{"formula": "Pb3Sn2S2Se3", "sg": "R-3m", "xc": "PET-MAD-S 1.6 (machine-learned potential)", "wavenumber of the lowest-lying optical phonon at the Brillouin zone centre (negative if imaginary) [cm^-1]": 11.01}
{"formula": "SiGe", "sg": "P63mc", "case": "-4.5% biaxial strain in the (11-20) plane, other dimensions held", "xc": "Tersoff (force field)", "wavenumber of the lowest-lying optical phonon at the Brillouin zone centre (negative if imaginary) [cm^-1]": 69.36}
{"formula": "YAg2P2", "sg": "I4/mmm", "case": "on the lattice of YNi2P2", "xc": "PET-OMat-S (machine-learned potential)", "wavenumber of the lowest-lying optical phonon at the Brillouin zone centre (negative if imaginary) [cm^-1]": 55.52}
{"formula": "Sn2Ge2SSe3", "sg": "R-3m", "xc": "GGA-PBE", "wavenumber of the lowest-lying optical phonon at the Brillouin zone centre (negative if imaginary) [cm^-1]": -99.62}
{"formula": "wurtzite indium phosphide", "sg": "P63mc", "xc": "GGA-PBEsol", "wavenumber of the lowest-lying optical phonon at the Brillouin zone centre (negative if imaginary) [cm^-1]": 50.18}
{"formula": "Sn2CuNi", "sg": "Pmma", "xc": "SevenNet-l3i5 (machine-learned potential)", "wavenumber of the lowest-lying optical phonon at the Brillouin zone centre (negative if imaginary) [cm^-1]": 22.58}
{"formula": "AlScN2", "sg": "R-3m", "xc": "GGA-PBEsol", "wavenumber of the lowest-lying optical phonon at the Brillouin zone centre (negative if imaginary) [cm^-1]": 217.1, "mean electronic dielectric constant ε_∞": 8.108, "directionally averaged long-wavelength refractive index": 2.847, "extraordinary minus ordinary refractive index": -0.023}
{"formula": "antifluorite magnesium plumbide", "xc": "DFT-LDA", "wavenumber of the lowest-lying optical phonon at the Brillouin zone centre (negative if imaginary) [cm^-1]": 178.4}
{"formula": "beta-hafnium nitride chloride", "case": "+1.6% biaxial strain in the (0001) plane", "xc": "PBE+D3(BJ)", "wavenumber of the lowest-lying optical phonon at the Brillouin zone centre (negative if imaginary) [cm^-1]": 106.6, "mean electronic dielectric constant ε_∞": 5.125}
{"formula": "h-Al2Ti", "case": "+2.25% uniaxial strain along [001], other dimensions held", "xc": "PET-OMat-S (machine-learned potential)", "wavenumber of the lowest-lying optical phonon at the Brillouin zone centre (negative if imaginary) [cm^-1]": 190.6}
{"formula": "wurtzite zinc oxide", "case": "+1.2% uniaxial strain along [0001]", "xc": "CHGNet 0.3.0 (machine-learned potential)", "wavenumber of the lowest-lying optical phonon at the Brillouin zone centre (negative if imaginary) [cm^-1]": 86.65}
{"formula": "CdI2-type platinum diselenide", "xc": "rev-vdW-DF2", "wavenumber of the lowest-lying optical phonon at the Brillouin zone centre (negative if imaginary) [cm^-1]": 163.1}